Simulation summary

| Crystal | Case | Theory | Remark | Result |
|---|---|---|---|---|
| amorphous SiO₂ with a surface OH density of 4.1 nm⁻² | etch step (*O)SiCl3 + HCl(g) + H2O(g) → *OH + H2O(g) + SiCl4(g) (HCl breaking the last Si-O back bond, with H2O as the proton's relay; once the site has reacted with 2 HCl), cleavage of the 1.61 Å bond of the Si initially coordinated by O at 1.61 Å and Cl at 2.01, 2.03 and 2.04 Å, cell area 1.45 nm² | r2SCAN+rVV10 | not checked against measurements; one patch of a glass that a learned potential made; one site of one small amorphous model; the surface is metastable, as it has a lower form | energy of reaction for infinitely separated reactants and products 0.25 eV; energy of reaction from infinitely separated reactants to surface-bound products prior to desorption -0.43 eV; energy to remove the two co-adsorbed product molecules to the gas phase 0.68 eV |
| surface reaction of acac ligands with adsorbed N₂H₄ to adsorbed Hacac and NH₂NH on Ru(0001) | Hacac: acetylacetone (enol), acac: acetylacetonate | optB88-vdW//rev-vdW-DF2 | not checked against measurements | reaction energy with each species adsorbed separately -0.13 eV |
| the reaction CCHCHCHCHC* → CHCHCHCHC* + C* on Ir(111) | - | r2SCAN+rVV10//rev-vdW-DF2 | not checked against measurements | reaction energy with each species adsorbed separately 0.00 eV |
| the reaction CHC* → CH* + C* on Mo(321) | - | r2SCAN+rVV10//rev-vdW-DF2 | not checked against measurements | reaction energy with each species adsorbed separately 0.28 eV |